First-principles data

Task: estimate the LAK on r2SCAN geometries result for GaSb (F-43m) with Si on 6.25% of the Ga sites (1.1×10²¹ cm⁻³) (periodic array of neutral dopants, at the undoped r2SCAN+rVV10 lattice, no spin-orbit coupling) (remark: not checked against measurements).
Answer: L-valley offset from the conduction band edge in the undoped material 0.132 eV, doping shift ΔE_L − ΔE_c of the CB valley at L relative to the band edge 0.047 eV, energy of the Δ valley (0.81 of the way from Γ to X) above the conduction band minimum in the undoped host 0.467 eV and energy shift upon doping of the conduction valley at 0.81 of the Γ–X distance, measured from the band edge 0.059 eV

Task: estimate the HSE06 on r2SCAN geometries result for GaP (F-43m) with 6.25% of the P atoms replaced by Ge (1.5×10²¹ cm⁻³) (periodically repeated neutral dopants, lattice constants fixed at the undoped r2SCAN values, no SOC) (remark: not checked against measurements).
Answer: L-valley offset from the conduction band edge in the undoped material 0.238 eV, doping shift ΔE_L − ΔE_c of the CB valley at L relative to the band edge 0.018 eV, energy separation of the Γ valley from the lowest conduction band minimum in the undoped crystal 0.505 eV and doping shift ΔE_Γ − ΔE_c of the CB valley at Γ relative to the band edge 0.091 eV

Q: What does LAK on r2SCAN geometries give for SiGe (F-43m) with 6.25% of the Ge atoms replaced by Be (1.5×10²¹ cm⁻³) (ordered alloy, neutral dopants in a periodic supercell, undoped r2SCAN lattice parameters, without SOC) (remark: not checked against measurements)?
A: The L-valley offset from the conduction band edge in the undoped material is 0.450 eV and the doping shift ΔE_L − ΔE_c of the CB valley at L relative to the band edge is 0.035 eV.

Task: estimate the TASK on r2SCAN geometries result for selenium-doped AlSb (F-43m) with a dopant concentration of 5.4×10²⁰ atoms/cm³ (3.12% of the antimony replaced) (non-SOC calculation, ordered array of charge-neutral dopants, undoped r2SCAN+rVV10 cell parameters) (remark: not checked against measurements; its carriers are neither clearly free nor bound).
Answer: L-valley offset from the conduction band edge in the undoped material 0.373 eV and energy separation of the Γ valley from the lowest conduction band minimum in the undoped crystal 0.956 eV

Task: estimate the TASK on r2SCAN geometries result for carbon-doped GaP (F-43m) with a dopant concentration of 7.7×10²⁰ atoms/cm³ (3.12% of the gallium replaced) (periodically repeated neutral dopants, lattice constants fixed at the undoped r2SCAN values, no SOC) (remark: not checked against measurements).
Answer: L-valley offset from the conduction band edge in the undoped material 0.232 eV and energy separation of the Γ valley from the lowest conduction band minimum in the undoped crystal 0.797 eV

Task: estimate the TASK on r2SCAN geometries result for cadmium-doped SiGe (F-43m) with a dopant concentration of 3.7×10²⁰ atoms/cm³ (1.56% of the germanium replaced) (ordered alloy, neutral dopants in a periodic supercell, undoped r2SCAN lattice parameters, without SOC) (remark: not checked against measurements; its carriers are neither clearly free nor bound).
Answer: L-valley offset from the conduction band edge in the undoped material 0.541 eV and doping shift ΔE_L − ΔE_c of the CB valley at L relative to the band edge -0.010 eV

Q: What does LAK on r2SCAN geometries give for sodium-doped ZnTe (F-43m) with a dopant concentration of 2.8×10²⁰ atoms/cm³ (1.56% of the zinc replaced) (non-SOC calculation, ordered array of charge-neutral dopants, undoped r2SCAN+rVV10 cell parameters) (remark: not checked against measurements)?
A: The L-valley offset from the conduction band edge in the undoped material is 0.255 eV and the doping shift ΔE_L − ΔE_c of the CB valley at L relative to the band edge is 0.002 eV.

Task: estimate the TASK on r2SCAN geometries result for magnesium-doped SiGe (F-43m) with a dopant concentration of 7.3×10²⁰ atoms/cm³ (3.12% of the germanium replaced) (ordered alloy, neutral dopants in a periodic supercell, undoped r2SCAN lattice parameters, without SOC) (remark: not checked against measurements; its carriers are neither clearly free nor bound).
Answer: L-valley offset from the conduction band edge in the undoped material 0.541 eV and doping shift ΔE_L − ΔE_c of the CB valley at L relative to the band edge 0.019 eV